First-principles data

formula	symmetry	system	theory	remark	result
Li interstitial in a-Ru46W28N26	-	relaxed from the largest voids, mean over sites	RPBE on r²SCAN geometries	the same calculation in r2SCAN missed its lab check; a learned potential made the glass; the glass settled further at some sites; single hops understate the barrier to diffusion	lowest single-hop migration barrier 1.05 eV; solution energy at the saddle point of the lowest-barrier hop, relative to bulk Li 0.36 eV
clean TiN(100)	-	C atom (in C6H14N; bonded to 3 H and C; one of 4 alike) of the adsorbed product of the step SiH3(NiPr2) → SiH3* + NiPr2*, coverage 0.86 per nm²	r²SCAN ΔSCF on r²SCAN+rVV10 geometries	not checked against measurements; the product may have lower forms; the hole is probably overscreened in this small cell	C 1s binding energy shift with respect to C bound to 3 H and another C in gaseous SiH3(NiPr2) (adsorbate-free surface's work function added) -2.26 eV; screening contribution to the C 1s binding energy shift with respect to C bound to 3 H and C in gaseous SiH3(NiPr2) (adsorbate-free surface work function added) -1.80 eV
reaction Ru(PhEt)(chd)* → Ru(PhEt)* + chd* on Ru(10-15) precovered with 5.9 CO per nm²	-	1.69 nm² cell, PhEt: ethylbenzene, chd: 1,3-cyclohexadiene	harmonic transition-state theory on r²SCAN+rVV10//rev-vdW-DF2	the same calculation in rev-vdW-DF2 missed its lab check on clean surfaces' barriers; a bond is so stretched that an adsorbate may be little more than its pieces; an adsorbate's ring lies on the surface, and has nearly left its metal; the barrier may be far too high, as the path may not begin at the reactant's lowest pose; the barrier may be far too high, as the top wasn't joined to the reactant; no saddle, as the path falls straight to the products; may be too fast, as any rise to the separated fragments isn't counted	log10(kf/s⁻¹) at 200 °C 4.1; log10(kf/s⁻¹) at 300 °C 5.8; log10(kf/s⁻¹) at 400 °C 6.9
aluminum arsenide	No. 216	Mn substituting for Al at the Al core of a 90° Shockley partial, Burgers vector 1/6⟨112⟩, line along ⟨110⟩, glide plane (111), core structure: glide set, with the double-period reconstruction, one defect per 16.1 Å of line	DFT-r2SCAN	this method missed its lab check in Si	binding energy to the dislocation in charge state 0 (positive = attractive) 0.95 eV
free-standing puckered SnSe ML with Ga at one Sn site	-	-	rev-vdW-DF2	not checked against measurements	formation enthalpy of the neutral defect relative to solid Ga and α-Sn 0.54 eV
Hf(N(CH3)2)4·HCOOH reactant complex preceding gas-phase protolysis to Hf(N(CH3)2)3(HCOO) + HN(CH3)2	-	singlet	ωB97X-D3(BJ)	-	entropy relative to the separated reactants at 298 K and 1 bar -170.9 J/(mol K); Hirshfeld partial charge summed over the first reactant's atoms 0.13 e
coherent, periodic (001) multilayer of perovskite-phase SrTiO3 and LaScO3	-	1 and 1 cation planes in turn, stress-free	r²SCAN+rVV10	not checked against measurements	total energy relative to the perovskite end members (0.5 SrTiO3 + 0.5 LaScO3) 92.9 meV per formula unit
interstitial O in the HfO2/Si(001) interface region	-	6.5 Å into the amorphous HfO2 from interface 1, the upper (001) face of Si against HfO2, bonded to 3 Hf + 1 O at charge 0, bonded to 3 Hf at charge -2	DFT-r2SCAN	one site in one model; shallow levels aren't counted; includes a wider rearrangement of the stack; its depth differs with its charge	charge state stable for all Fermi levels in the Si band gap -2 e
non-crystalline Ga-Zn oxide of metal composition Ga:Zn = 5:1	-	O atom (bonded to 3 Ga at 1.86 to 1.90 Å) (the 2nd highest in coupling of 3 such), defect-free, quenched sample 7	DFT-r2SCAN	such values missed their lab check; a learned potential made the glass	¹⁷O quadrupolar coupling constant C_Q 5.63 MHz; electric-field-gradient (EFG) asymmetry η 0.45
GaAs	F-43m	Sb on As's site at the Ga core of the Lomer edge dislocation, Burgers vector 1/2⟨110⟩, line along ⟨110⟩, glide plane (001), core structure: 5/7 ring, one defect per 16.0 Å of line	DFT-r2SCAN	the crystal between the cell's cores is strongly sheared	Sb nearest-neighbour distance at the dislocation core (q = 0) 2.67 Å; Löwdin charge on Sb at the dislocation core in charge state 0 0.18 e; distance from the dislocation core center to the most stable site, q = 0 2.6 Å; percentage excess in Voronoi volume, in the pristine core, at its preferred site in charge state 0 23.7 %
the aqueous cleavage of the Si-N bond of SiF3-N(CH3)SiH3 (a cluster model of SiCN) by HF	-	3 further explicit waters, etchant at 1 mol/L, associative path	DLPNO-CCSD(T)/CBS//B3LYP-D4 plus ωB97M-V/SMD solvation	this method missed its lab check; the change with temperature is unreliable; ωB97M-V's Si-N barriers are far below those from measured etch rates	log10 of the per-bond transition state theory rate in s⁻¹ at 80 °C in 1 M etchant 5.0
IrAl	No. 221	Br interstitial, most stable site, Br next to 2 Al and 4 Ir	DFT-r2SCAN	the real crystal is probably full of vacancies, unlike this ideal one	shortest bromine-aluminum distance 2.16 Å; shortest bromine-iridium distance 2.30 Å; separation of the bromine atom from the closest ideal Br-neighboring aluminum lattice site 1.59 Å
cobalt disilicide	-	(597) surface, fluorite structure, unreconstructed, terrace ending in a whole Si-Co-Si layer, vicinal to (111), second lowest-energy edge termination in PBEsol at midway chemical potentials, whose least coordinated atom is Si with 5 neighbours, stoichiometric	LDA on rescaled PBEsol geometries	not checked against measurements	surface energy γ 2.13 J/m^2
AlH(CH3)2* → AlH(CH3)* + CH3* on Al-terminated RuAl(100) with 1.9 PF3 nm⁻² preadsorbed	-	1.07 nm² cell	r²SCAN+rVV10//rev-vdW-DF2	the same calculation in rev-vdW-DF2 missed its lab check on clean surfaces' barriers; it may split as it lands	transition-state energy relative to the adsorbed reactant 0.91 eV
an extra Ba atom in amorphous Si2N2O	-	charge 0, mean over cells' lowest sites	PBEsol on r²SCAN geometries	not checked against measurements; a learned potential made the glass; the guest binds to a flaw of the glass in some cells	incorporation energy with respect to bulk Ba -2.02 eV; formation energy with μ_Ba set to the energy of an isolated Ba atom -4.14 eV
α-cristobalite SiO2 cut along the (101) plane and hydroxylated to 4.9 Q³ Si–OH groups per nm²	-	etch step (*O)SiF2(CH3) + HF(g) → *OH + SiF3(CH3)(g) (HF breaking the last Si-O back bond), 1.63 nm² cell	rev-vdW-DF2//r²SCAN+rVV10	not checked against measurements	reactant adsorption energy (negative if bound) -0.54 eV; ΔE (separated reactants → separated products) -0.09 eV; ΔE (separated reactants → adsorbed products) -0.37 eV; E_des of the gaseous product 0.29 eV
aqueous-phase [Au(C3H2O4)2]−	-	square planar, singlet, ligand bound by 4 carboxyl O; ligand, in any protonation state: malonate	ωB97M-V/SMD//B3LYP-D4 with no outer waters	-	IAO charge on Au 1.49 e; mean intrinsic atomic orbital charge per malonate ligand -1.25 e
wurtzite aluminum nitride	No. 186	Al-site Be complexed with Al-site Be, charge -1, spin 1/2, about Cs symmetry, nucleus: N with 1 Be at 1.77 Å and 2 Al at 1.88 Å, with the most spin	r²SCAN on HSE06 geometries	-	CQ(¹⁴N) 5.61 MHz; integrated spin magnetization in the atom's Voronoi volume 0.750 electrons
cubic scandia	-	H interstitial, net spin 0 μB at charge +1 and 1 μB at charge 0	HISS	one charge is never the lowest (negative U); the carrier changes its orbital on the way; one vibration describes it poorly; other motions may carry the capture; from an extrapolated curve; such barriers missed their lab check, and real ones can be far lower	Eb (Marcus), hole capture, q = 0 0.07 eV
gaseous Hf(SiH3)(NMe2)3⁻	-	doublet, anion of: tris(dimethylamido)(silyl)hafnium	ωB97X-D3(BJ)	the ion is at best metastable	zero-point vibrational energy 7.220 eV
β-ZrF4(100)	-	ligand transfer F* + HCOOH → HCOO* + HF, which hands HCOO to a top Zr atom (originally bonded to 6 F), 1.54 nm² cell	rev-vdW-DF2//r²SCAN+rVV10	not checked against measurements	adsorption energy before reaction (negative if bound) -1.32 eV; ΔE_rxn (separated reactants → adsorbed products, before desorption) -0.13 eV; net reaction energy including product desorption, relative to the separated reactants, for the lowest-energy surface form found -0.33 eV
B substituting for Si at the metastable form of the coincidence interface of Si-terminated NiSi2(111) with O-terminated α-quartz SiO2(0001)	-	substituting on the most compressed Si site, one solute atom per 0.88 nm², matched at 7:4 surface cells, rotated by 19.1°, SiO2 strained by 2.4% and 2.4%	DFT-r2SCAN	not checked against measurements; an idealized interface, with no sites tried inside the SiO2; the partner has distorted; the clean interface may be only metastable	energy of the segregated solute minus that of the solute on a substitutional site in bulk NiSi2 -0.64 eV
a free-standing (-111) film of 6 cation layers cut from monoclinic (P21/c) ZrO2	-	with 2 H2O taken up on each face, doped with 1 La for Zr and 1 interstitial H per 44 Å² cell, dopants in the outermost cation layer	r²SCAN on r²SCAN+rVV10 geometries	not checked against measurements; sensitive to the arrangement of H	change in vacuum-level offset upon doping (face nearer the dopants minus far face) -0.68 eV
pair of In2S3 monolayers isostructural with α-In2Se3 and stacked as AbBcA (lower, fourfold side down) and BaCcB (upper, fourfold side up)	-	at +2% biaxial strain, sites lettered from the bottom, anions in capitals	rev-vdW-DF2 with spin-orbit coupling	not checked against measurements	valence band edge vs. the vacuum level above the top surface (at 0.44 of the way along Γ→K) -5.596 eV; layer-resolved VBM weight (layer 1, numbered bottom to top) 50 %; layer-resolved VBM weight (layer 2, numbered bottom to top) 50 %; vacuum-aligned CBM at the Gamma point (top-side vacuum reference) -4.945 eV; CBM weight on layer 1 from the bottom 51 %; CBM weight on layer 2 from the bottom 49 %